Computed values

the second intermediate in the aqueous cleavage of the Si-N bond of Si(OSiH3)(NH2)2-NHSiH3 (a cluster model of silicon oxynitride) by water, 3 further explicit waters, in pure water, associative path; at this point: adduct by ωB97M-V/SMD//B3LYP-D4 => Wiberg bond index of the Si–N bond to the leaving group 0.44, IAO charge on the central Si atom 1.77 e, IAO charge on the leaving N -0.96 e
a free-standing (001) film of 6 cation layers cut from polar orthorhombic (Pca21) HfO2, polar axis c, at -1.5% biaxial strain, bare, faces named by its polarization as cut by r²SCAN+rVV10 (remark: not checked against measurements) => σ_xx of the identically strained bulk (x ∥ 4.94 Å in-plane lattice vector, tensile > 0) -7.86 GPa, in-plane σ_bulk perpendicular to the 4.94 Å cell edge at the same strain (σ > 0 in tension) -8.32 GPa, abs(σ_xy) of the bulk at equal strain (x ∥ 4.94 Å cell edge, xy = film plane) 0.03 GPa
gas-phase dissociative ionization e⁻ + SbH2Et → SbHEt⁺ + H + 2 e⁻ by CCSD(T)//ωB97X-D3(BJ) (remark: not checked against measurements) => reaction threshold energy from thermochemistry at 0 K 10.54 eV
elementary step CH3CHCH2* → CH3CCH2* + H* at the N/Ti-terminated (100) surface of TiN by RPBE//rev-vdW-DF2 (remark: the reactant is unbound in this method, so this means little) => forward activation barrier from the adsorbed reactant 1.48 eV
CaAg [Cmcm] by r²SCAN (remark: not checked against measurements) => a-axis ρ₀λ figure of merit in the constant-mean-free-path approximation 17.7 ×10⁻¹⁶ Ω m², b-axis ρ₀λ figure of merit in the constant-mean-free-path approximation 15.5 ×10⁻¹⁶ Ω m², ρ₀λ product along c (constant mean free path approximation) 10.1 ×10⁻¹⁶ Ω m², direction-averaged ρ₀λ product (constant mean free path approximation) 13.6 ×10⁻¹⁶ Ω m²
polycrystalline C11b WSi2 interconnect line with no liner, depth-to-width ratio 2, at 295 K, specularity p = 0, grain length equal to conductor width by LAK + a Boltzmann-Landauer line model (remark: not checked against measurements; some of the line model's inputs missed their lab checks; the grain boundaries' resistance may depend on the cell; the grain boundaries' resistance may not be converged; another form of a grain boundary would change it) => per-length wire resistance in a 8 nm wide trench 23200 Ω/μm, per-length wire resistance in a 10 nm wide trench 12000 Ω/μm, per-length wire resistance in a 15 nm wide trench 3630 Ω/μm, per-length wire resistance in a 20 nm wide trench 1560 Ω/μm, per-length wire resistance in a 50 nm wide trench 113 Ω/μm
oxygen vacancy with incorporated hydrogen near the interface between amorphous Al2O3 and the amorphous In3GaZn2O8 beneath it, 0.6 Å deep in a-In3GaZn2O8, measured from interface 2 by HSE06 (remark: one site in one model; a lower structure may be missing; the passivant doesn't stay bonded at the defect; not checked against measurements) => hydrogen binding energy with respect to interstitial H 5.3 Å into amorphous In3GaZn2O8 (positive = bound), Fermi level at the valence-band maximum of amorphous In3GaZn2O8 -1.05 eV, binding energy versus interstitial H 5.3 Å into amorphous In3GaZn2O8, positive if bound, E_F at the center of the a-In3GaZn2O8 band gap -1.05 eV
Ca6Cu2Sn7 [C2/m], r2SCAN-optimized geometry with lattice parameters b < c < a by r²SCAN + SOC + Boltzmann transport with a constant mean free path (remark: the same calculation in r2SCAN missed its lab check; so anisotropic that a polycrystal's value can lie far from the mean) => ordinary R_H at 295 K (low-field limit, directional average, negative if electron-like) 10.9 ×10⁻¹⁰ m³/C
gas-phase reaction GeMe3(OiPr) → GeMe3 + OiPr by PBE0-D3(BJ) => Ge-O bond length to the leaving ligand in the reactant 1.789 Å, sum of Wiberg-Mayer bond orders to the leaving ligand 0.76, relaxed force constant of the bond that breaks 356 N/m, Σq_Bader over the atoms of the leaving ligand, reactant state -0.67 e, vertical electronic dissociation energy (unrelaxed fragments) 396 kJ/mol
wurtzite GaN [P63mc], Sc on Ga's site next to a vacancy of Ga, net spin 1 μB at charge -2 and 0 μB at charge -3 by DD-r²SCAN (remark: such values missed their lab check) => Franck–Condon relaxation energy in charge state -2 after a vertical transition from charge state -3 0.61 eV, Huang-Rhys parameter for charge state -2, from the relaxed geometry of charge state -3 14, effective vibrational energy ħΩ of the charge -2 state along the -2/-3 configuration coordinate 38 meV, Franck–Condon relaxation energy in charge state -3 after a vertical transition from charge state -2 0.68 eV, Huang-Rhys parameter for charge state -3, from the relaxed geometry of charge state -2 15, effective vibrational energy ħΩ of the charge -3 state along the -2/-3 configuration coordinate 41 meV
the aqueous equilibrium [Hf(OH)4(H2O)2] + H3PO4 ⇌ [Hf(HPO4)(OH)2(H2O)3] + H2O, ligand, in any protonation state: phosphate by r²SCAN-D4/SMD//B3LYP-D4 with no outer waters (remark: not checked against measurements, and ωB97M-V/SMD's mean absolute error on binding constants is 8.1 log units) => log10(K_eq) at T = 25 °C 10.7
gaseous C3H9B (SMILES CB(C)C), from the crystal with space group C2/c, 4 formula units per primitive cell by rev-vdW-DF2 => dipole moment μ 0.04 D, harmonic wavenumber of the lowest-frequency vibrational mode 31 cm-1, average B–C bond length 1.572 Å
substrate-free Hf0.5Zr0.5O2 film 2 cation layers thick, cut parallel to the (100) plane of the monoclinic P21/c crystal, alternately stacked hafnium and zirconium planes, uncoated by r²SCAN+rVV10 (remark: the same calculation in HSE06 missed its lab check; the k-mesh can miss a band edge) => ionisation energy from the bulk band edge (mean of both faces) 7.57 eV
CH2C(O)CHC(C)O* fragmentation step giving CH2C(CH)O* + CCO* on an Ru(0001) slab by rev-vdW-DF2 => r‡(C–C), breaking bond 1.93 Å, rigid-slab imaginary frequency at the first-order saddle point, given as a positive number 471 cm-1, Q_ads^TS (Bader, net) -1.25 e, ZPVE correction to the forward barrier height -0.09 eV
amorphous InGaZnO_x (In/Ga/Zn molar ratio 10/1/1), In atom (neighbours O at 2.10, 2.10, 2.10 and 2.10 Å; nearest metal Ga at 3.26 Å; 3.96 Å from the defect) at an O vacancy holding one H (charge 0; as H on metal; the missing O was bonded to 3 In; nearest metals In at 2.1 Å, In at 2.1 Å, In at 3.1 Å, In at 3.7 Å and Ga at 3.7 Å) by r²SCAN (remark: a learned potential made the glass; it may ionize in a larger cell; this form is never the stable one in HSE06) => site-projected s spin magnetisation (PAW sphere) 0.006 electrons, p-orbital spin population in the atom's PAW sphere 0.001 electrons, net spin of d character in the atom's projector augmented-wave sphere 0.000 electrons
reduced-density amorphous SiO2, one CH4 molecule, solute at rest in its lowest-energy site in one amorphous cell, centred 3.5 Å from the nearest atom of the solute-free host, minimum solute–host separation r(H–O) = 2.76 Å by r²SCAN+rVV10 (remark: the glass is a bond-switching model) => net Bader charge on the molecule 0.00 e, maximum intramolecular bond distance 1.093 Å, largest single-atom displacement of the glass network 0.03 Å, deformation energy of the glass 0.00 eV